Compound  Space group  Theory  Computed band-gap energy [eV]
Lu2PdO4  Cmce  HSE06 hybrid DFT  2.1
Na2ThSnTe4  P2/m, #10  HSE06 hybrid DFT  1.1
Ta7(P2O7)8  P-1, #2  HSE06 hybrid DFT  0.1
Rb2GeO3  P21/c  r2SCAN meta-GGA  3.8
AgInBr4  P-42c, #112  HSE06 hybrid DFT  3.3
CuInGa  P4/nmm, #129  r2SCAN meta-GGA  0.0
Mg2TaCo5B2  P4/mbm, #127  r2SCAN meta-GGA  0.0
SrP3N6H  P2_1/c, #14  HSE06 hybrid DFT  5.9
La2GeS  R-3m, #166  HSE06 hybrid DFT  0.0
TlPdCl3  Pm-3m, #221  r2SCAN meta-GGA  0.3
ThPuTe6  Amm2, #38  HSE06 hybrid DFT  0.0
FrEuPS4  P2_1/m, #11  HSE06 hybrid DFT  2.1